| compound | system | functional | remark | result |
|---|---|---|---|---|
| OH-terminated SiO₂(101) (α-cristobalite, single silanols, 4.9 OH nm⁻²) | etch step (*O)2SnF2 + HF(g) → (*O)SnF3···*OH (HF adding across the Sn-O back bond; once the site has reacted with 1 HF; Sn in place of the reacting Si atom; the site also has a dative bond to *OH), simulation box with 1.63 nm² in-plane area | rev-vdW-DF2//r²SCAN+rVV10 | not checked against measurements | adsorption energy E_ads before reaction (negative = exothermic) -0.52 eV; reaction energy from separated reactants to product -0.65 eV; ΔE_rxn (separated reactants → product, best site found) -0.74 eV |
| O-covered TiN(111) (1 ML O in the sites the next N layer would occupy), 1/3 of the O carrying H | reaction OH* + AcOH → OAc* + H2O (AcOH = acetic acid), 0.93 nm² of surface per supercell | optB88-vdW//r²SCAN+rVV10 | r2SCAN+rVV10 missed its lab check on barriers; a lower path may exist; the saddle may be that of another motion | activation energy from the adsorbed state 2.54 eV; ΔETS (vs. separated reactants) 1.57 eV |
| amorphous Si3N4 with 4.3 NH2 and 4.3 NH per nm² | reaction Ru(tmm)(CO)3 → Ru(tmm)(CO)2* + CO (Ru(tmm)(CO)3 = tricarbonyl(trimethylenemethane)ruthenium) at a full inhibitor layer of benzoic acid (bound by PhCOOH + NH2* → C7H5O2* + NH3; 4.3 per nm²), less one molecule per cell,, 1.16 nm² cell, gas at 10 Pa | transition-state theory on rev-vdW-DF2//r²SCAN+rVV10 | not checked against measurements; a higher saddle may lie on the way; from a constrained structure, not a true saddle; its edge-sharing tetrahedra may be unusually reactive; one patch of a glass that a learned potential made; the slab has a lower form; with estimated vibrations | log10 of the rate constant from the adsorbed state in s⁻¹ at 250 °C -17.4 |
| the gas-phase reaction NbO(NMe2)3 → NbO(NMe2)2 + NMe2 | - | r²SCAN-D4//PBE0-D3(BJ) | not checked against measurements | bond strength as the dissociation enthalpy at T = 298 K 327.9 kJ mol⁻¹ |